Simulation summary

formula; symmetry; case; functional; remark; result; lab value
Sc5AlN6; R32; -; PBEsol; -; "lowest optical phonon frequency at Γ (imaginary shown as negative) 54.63 cm^-1; average ε∞ 7.376; orientationally averaged refractive index in the long-wavelength limit 2.716"; -
ordered RbGeCl1.5Br1.5; P-4m2; -; PET-OMAD-S (machine-learned potential); -; lowest optical phonon frequency at Γ (imaginary shown as negative) -124.7 cm^-1; -
TaNbIr2; P4/mmm; -; optB88-vdW; -; lowest optical phonon frequency at Γ (imaginary shown as negative) 82.98 cm^-1; -
CaMgAsI; Pmm2; -; MACE-MPA-0 (machine-learned potential); -; lowest optical phonon frequency at Γ (imaginary shown as negative) 32.54 cm^-1; -
cubic tungsten(VI) oxide; -; -; PBEsol; -; lowest optical phonon frequency at Γ (imaginary shown as negative) -278.6 cm^-1; -
LuScO2Br2; P4mm; (001) plane strained biaxially by -3.6%, remaining dimensions unchanged; PBE+D3(BJ); -; "lowest optical phonon frequency at Γ (imaginary shown as negative) 66.01 cm^-1; average ε∞ 4.707; orientationally averaged refractive index in the long-wavelength limit 2.170; double refraction (ne − no) -0.180"; -
rock-salt sodium bromide; -; uniaxial [001] strain of +3%, laterally clamped; PBE; -; "lowest optical phonon frequency at Γ (imaginary shown as negative) 90.27 cm^-1; average ε∞ 2.801; orientationally averaged refractive index in the long-wavelength limit 1.674; double refraction (ne − no) 0.000"; "unstrained NaBr (Fm-3m): refractive index 1.641 (at 589 nm, 298 K); unstrained NaBr (NaCl structure, Fm-3m): electronic permittivity 2.62 (square of refractive index)"
Pt2SnSi; Pmn21; -; PET-OMAD-S (machine-learned potential); -; lowest optical phonon frequency at Γ (imaginary shown as negative) 51.73 cm^-1; -
O3-type sodium chromium disulfide; -; -; PBE; -; lowest optical phonon frequency at Γ (imaginary shown as negative) 154.2 cm^-1; -
ordered ZnSe0.5Te0.5; R-3m; -; PET-MAD-S 1.6 (machine-learned potential); -; lowest optical phonon frequency at Γ (imaginary shown as negative) -52.89 cm^-1; -
nickel diantimonide; Pnnm; (010) in-plane biaxial strain of -1.6%; r2SCAN; -; lowest optical phonon frequency at Γ (imaginary shown as negative) 92.10 cm^-1; -
SnReS4; P-6m2; -; rVV10; -; lowest optical phonon frequency at Γ (imaginary shown as negative) 26.60 cm^-1; -
ordered Hf0.5Zr0.5SnO4; Pmmm; -; MACE-MPA-0 (machine-learned potential); -; lowest optical phonon frequency at Γ (imaginary shown as negative) 60.53 cm^-1; -
Sr2AsF; P4/mmm; (001) in-plane biaxial strain of -3%; LDA; -; lowest optical phonon frequency at Γ (imaginary shown as negative) -38.54 cm^-1; -
Al2Cu; P-3m1; +1% [1-100] uniaxial strain; EAM (force field); doubtful: it relaxed to a cell whose proportions differ from the given one's by over 8%; lowest optical phonon frequency at Γ (imaginary shown as negative) 138.7 cm^-1; -
ordered Ga0.5Al0.5As; P3m1; (0001) in-plane biaxial strain of -0.8%; PBE+D3(BJ); -; lowest optical phonon frequency at Γ (imaginary shown as negative) 60.68 cm^-1; -